Compound  Functional  Remark  Result
film of Immm Rb2PtS2(011) on P-3m1 La2O3(0001)  r2SCAN+rVV10 with HSE06 band edges  -  valence offset (film less substrate) 2.11 eV; conduction offset (film less substrate) -0.759 eV
Fddd Sc2Se3(001) on Fm-3m CaTe(100)  r2SCAN+rVV10 with HSE06 band edges  -  valence offset (film less substrate) -0.00699 eV; conduction offset (film less substrate) -0.782 eV
film of Ia-3 Gd2O3(110) on Cmcm CaPtO3(110)  r2SCAN+rVV10 with HSE06 band edges  4f levels left out  valence offset (film less substrate) -1.14 eV; conduction offset (film less substrate) 1.15 eV
film of F-43m BeS(111)B on R-3 CrI3(0001)  r2SCAN+rVV10 with HSE06 band edges  -  valence offset (film less substrate) 0.0156 eV; conduction offset (film less substrate) 2.62 eV
film of P4/nmm BaHfN2(001) on Fd-3m Ge(110), coincidence cell 2  r2SCAN+rVV10 with HSE06 band edges  -  valence offset (film less substrate) -0.506 eV; conduction offset (film less substrate) 0.965 eV
film of Fm-3m MgO(100) on P42/mnm NiF2(100)  r2SCAN+rVV10 with HSE06 band edges  -  valence offset (film less substrate) 2.05 eV; conduction offset (film less substrate) 2.75 eV
P-3m1 Nd2O2Se(01-11) on R-3m Ba3Nb2O8(01-12)  r2SCAN+rVV10 with HSE06 band edges  4f levels left out  valence offset (film less substrate) 2.63 eV; conduction offset (film less substrate) -0.573 eV
film of Fm-3m Mg2Sn(111) on F-43m InP(111)B, coincidence cell 2  r2SCAN+rVV10 with HSE06 band edges  -  valence offset (film less substrate) 0.662 eV; conduction offset (film less substrate) -0.678 eV
Pmc21 AlGaN2(100) [wurtzite (11-20)] on P-62m CaP(10-10)  r2SCAN+rVV10 with HSE06 band edges  -  valence offset (film less substrate) -2.27 eV; conduction offset (film less substrate) 1.09 eV
film of P42/nmc HfO2(001) on I-4 Cu2ZnSnS4(001), coincidence cell 2  r2SCAN+rVV10 with HSE06 band edges  -  valence offset (film less substrate) -4.02 eV
Pm-3m PbTiO3(100) on Fm-3m NaCl(100)  r2SCAN+rVV10 with HSE06 band edges  -  valence offset (film less substrate) 0.905 eV; conduction offset (film less substrate) -3.07 eV
film of Pca21 ZrO2(210) on P2/c YTaO4(001)  r2SCAN+rVV10 with HSE06 band edges  -  valence offset (film less substrate) 0.614 eV; conduction offset (film less substrate) 0.483 eV
P21/m In6S7(001) on Immm LiC(112)  r2SCAN+rVV10 with HSE06 band edges  -  valence offset (film less substrate) 2.66 eV; conduction offset (film less substrate) -1.28 eV
film of Fm-3m PbSe(100) on R-3m LaCuO2(01-12)  r2SCAN+rVV10 with HSE06 band edges  -  valence offset (film less substrate) 1.28 eV; conduction offset (film less substrate) -2.23 eV
F-43m ZnS(110) on P4/nmm Ba2OTe(001)  r2SCAN+rVV10 with HSE06 band edges  -  valence offset (film less substrate) -1.03 eV; conduction offset (film less substrate) -0.0409 eV
film of Fm-3m ThO2(110) on R-3c AlF3(10-14)  r2SCAN+rVV10 with HSE06 band edges  -  valence offset (film less substrate) 5.17 eV; conduction offset (film less substrate) 0.457 eV